Q: What does r²SCAN+rVV10 give for Pm-3m NdCd(111) deposited on P3<sub>2</sub>21 SiO<sub>2</sub>(10-10)?
A: The shortest interatomic distance across the interface is 2.34 Å.

Q: What does r²SCAN+rVV10 give for P6/mmm LaCu2(10-11) on P213 FeSi(100)?
A: The shortest interatomic distance across the interface is 2.25 Å and the interfacial dipole energy is -1.52 eV.

Task: estimate the r²SCAN+rVV10 result for P6<sub>3</sub>/mmc V<sub>2</sub>GaC(0001) deposited on P6<sub>3</sub>/m Si<sub>3</sub>N<sub>4</sub>(10-10).
Answer: shortest interatomic distance across the interface 2.03 Å and interfacial dipole energy -0.541 eV

Q: What does r²SCAN+rVV10 give for Fm-3m CoSi2(111) on P-3m1 MgO2H2(0001)?
A: The shortest interatomic distance across the interface is 2.54 Å and the interfacial dipole energy is 0.858 eV.

Task: estimate the r²SCAN+rVV10 result for Pm-3m ScPd3(111) on P63mc AlN(11-20).
Answer: shortest interatomic distance across the interface 2.16 Å and interfacial dipole energy 0.323 eV

Task: estimate the r²SCAN+rVV10 result for P6<sub>3</sub>/mmc Ti(10-11) deposited on P-4m2 AlGaAs<sub>2</sub>(100) [zincblende (110)].
Answer: shortest interatomic distance across the interface 2.50 Å and interfacial dipole energy -0.292 eV

Q: What does r²SCAN+rVV10 give for P4<sub>2</sub>/n Nb<sub>3</sub>Si(100) deposited on I4/mmm Ba<sub>4</sub>Sb<sub>2</sub>O(001)?
A: The shortest interatomic distance across the interface is 2.88 Å and the interfacial dipole energy is 0.930 eV.

Q: What does r²SCAN+rVV10 give for P6<sub>3</sub>/mmc PdTe(10-10) deposited on Pm-3m BaZrO<sub>3</sub>(100), fit 2?
A: The shortest interatomic distance across the interface is 2.05 Å and the interfacial dipole energy is 2.42 eV.

Task: estimate the r²SCAN+rVV10 result for P4/mmm MnIr(101) deposited on R-3c Al<sub>2</sub>O<sub>3</sub>(01-12), fit 2.
Answer: shortest interatomic distance across the interface 2.02 Å and interfacial dipole energy 0.929 eV

Q: What does r²SCAN+rVV10 give for Fm-3m Al(100) deposited on P4/nmm AgLaOS(001), fit 4?
A: The shortest interatomic distance across the interface is 2.21 Å and the interfacial dipole energy is -0.959 eV.

Task: estimate the r²SCAN+rVV10 result for P-6m2 NbN(10-10) deposited on C2/c SrAl<sub>4</sub>O<sub>7</sub>(100).
Answer: shortest interatomic distance across the interface 2.03 Å and interfacial dipole energy 2.61 eV

Q: What does r²SCAN+rVV10 give for Pmmn Cu<sub>3</sub>Sn(100) deposited on P3<sub>1</sub>21 GeO<sub>2</sub>(10-10)?
A: The shortest interatomic distance across the interface is 2.06 Å.